First-principles data

α-aluminium oxide in R-3c, nitrogen-calcium pair (N_O–Ca_Al), charge state -1, total spin 1/2, approximate point group C1 by DD-PBE0 on HSE06 geometries => total spin population on the Al atoms 0.00 electrons, total spin population on the Ca atoms 0.03 electrons, total spin population on the N atoms 0.86 electrons, total spin population on the O atoms 0.11 electrons